formula & space group & system & method & remark & result \\
\hline
chalcopyrite CuBSe2 & I-42d & Ir substituting for Cu, 1 in 8 & DFT-HSE06 & doubtful & computed width of the largest electronic gap close to E$_{F}$ 0.934 eV \\
ordered W$_{0.5}$Mo$_{0.5}$Ru$_{3}$ & No. 164 & neutral molybdenum-on-tungsten antisite, 48-atom simulation cell & DFT-PBEsol & - & D(E) averaged from about 0.4 eV below to about 0.4 eV above E$_{F}$ 0.983 states/eV per atom \\
NbMoSe$_{4}$ & No. 160 & neutral niobium-on-molybdenum antisite, 24-atom simulation cell & r2SCAN+D3(BJ) & - & D(E) averaged from about 0.4 eV below to about 0.4 eV above E$_{F}$ 0.540 states/eV per atom \\
CaLaS$_{2}$ & No. 123 & (110) facet, 8.6 Å slab & HISS+SOC & doubtful & work function 1.78 eV \\
Ta$_{3}$Nb$_{4}$C$_{7}$ & No. 166 & phosphorus-on-carbon substitution (site 2 of 4), 4.76% P-doped & DFT-HSE06 & - & D(E) averaged from about 0.4 eV below to about 0.4 eV above E$_{F}$ 0.281 states/eV per atom \\
ScPtPdNi & No. 47 & neutral missing nickel atom, vs. pure elements, 32 atoms/cell & DFT-PBEsol & - & E$_{form}$ 1.37 eV \\
SrCuInSe$_{3}$ & No. 11 & (010) facet, 10.1 Å slab & DFT (LDA) & - & valence band maximum below the vacuum level 5.23 eV \\
ordered HgGe$_{0.5}$Si$_{0.5}$P$_{2}$ & No. 82 & - & DFT-PBEsol & - & conduction-band effective mass 0.06 m0 \\
WMo$_{2}$Ru$_{3}$ & No. 187 & (11$\bar{2}$0) facet, 5.5 Å slab & DFT-PBEsol & - & E$_{surf}$ 3.09 J/m² \\
Pt2Sn3 & R-3c & (11-20) surface, 10.2 Å film & DFT-r2SCAN & - & work function 4.26 eV \\
Au2In & I4/mcm & - & DFT-r2SCAN & - & cell volume per atom 20.8 Å^3/atom \\
TeSe2 & C2 & sheet, 1 layer & r2SCAN+D3(BJ)+SOC & - & EA 3.74 eV \\